Computed values

## hydroxyl-covered (0001) face of alpha-Al2O3 with 15.3 bridged OH groups/nm², band of the bend of OH bonded to two Al and Hf (mixed with the bend of OH bonded to two Al; the 2nd highest in wavenumber of 3 such; 2 modes per cell) at the reacting site after the step O-H* + Hf(OMe)4 → O-Hf(OMe)3* + MeOH, 1.4 nm² per periodic cell
r²SCAN+rVV10 results
remark: the product may have lower forms
contrib. of named motion to band: 52 %